DFT results

We ran HSE12s on cubic RuAl2 (space group Fm-3m) and found that its DOS near E_F (about ±0.2 eV) is 0.338 states/eV per atom and its average band velocity magnitude at E_F is 9.565 10⁵ m/s.

We ran GGA-PBEsol on tetragonal Co2CuAl (space group P4/mmm) and found that its DOS near E_F (about ±0.2 eV) is 1.161 states/eV per atom, its average band velocity magnitude at E_F is 2.054 10⁵ m/s, its spin polarization ratio near the Fermi energy is -71.73 %, its arithmetic mean of the Voigt and Reuss shear moduli is 75.46 GPa, its modulus of elasticity (Hill average) is 199.8 GPa and its elastic stiffness coefficient c11 is 257.2 GPa.

When orthorhombic Hf3BN2 (space group Immm) is calculated with LDA, the DOS near E_F (about ±0.2 eV) is 0.236 states/eV per atom.

We ran HSE on hexagonal UCoGe (space group P6_3/mmc) and found that its DOS near E_F (about ±0.2 eV) is 0.304 states/eV per atom, its spin polarization ratio near the Fermi energy is 47.29 % and its highest spin magnetic moment among all atomic sites is 1.400 μ_B.